Calculated properties

With DFT-r2SCAN, we obtain for an O atom (bonded to 3 Ga; 3.00 Å from the defect) at an O vacancy holding one H (charge -1; as H on metal; the missing O was bonded to 2 Ga and 1 Zn; nearest metals Ga at 1.8 Å, Ga at 1.8 Å, Zn at 2.4 Å, Zn at 3.0 Å and Zn at 3.3 Å) in amorphous Ga-Zn oxide (Ga:Zn = 1:1) (remark: not checked against measurements; a learned potential made the glass; metals trap two of the electrons; without the cell's charged background, about 0.2 eV higher per unit of positive charge; with the core hole its sign may differ) an initial-state O 1s binding-energy shift (relative to its element's mean in the defect-free film) of -0.30 eV and an initial-state O 1s binding-energy shift (relative to the same atom without the defect) of -0.46 eV.

With r²SCAN-D4//ωB97X-D3(BJ), we obtain for VOCl3(g) + (CH3)3CNH2(g) → VO((CH3)3CNH)Cl2(g) + HCl(g) (remark: the same calculation in ωB97M-V missed its lab check on activation energies) an activation enthalpy at 298 K (from separated reactants, singlet path) of 30.8 kJ/mol.

With HISS, we obtain for O on As's site near the interface of Al2O3 on As-terminated In0.5Ga0.5As(001) (4.4 Å into the In0.5Ga0.5As from interface 1, the upper As-terminated (001) face of In0.5Ga0.5As against Al2O3, at a site bonded to 2 Ga + 2 In) (remark: one site in one model; shallow levels aren't counted; includes a wider rearrangement of the stack) a stable charge with the Fermi level at the VBM of In0.5Ga0.5As of 1 e and a stable charge with the Fermi level at the CBM of In0.5Ga0.5As of -1 e.

Calculations on the band of the antisymmetric N-H stretch of weakly hydrogen-bonded NH2 bonded to Si (2 modes per cell) at the reacting site after the step N-H* + HfCl4 → N-HfCl3* + HCl on α-cristobalite SiO2(101) with 4.9 NH2 per nm² (1.6 nm² cell) with r²SCAN+rVV10 (remark: such values missed their lab check in r2SCAN+rVV10; one of several forms of this termination; the product may have lower forms) yield a harmonic wavenumber (intensity-weighted mean) of 3584 cm-1 and a harmonic wavenumber with D in place of H of 2638 cm-1.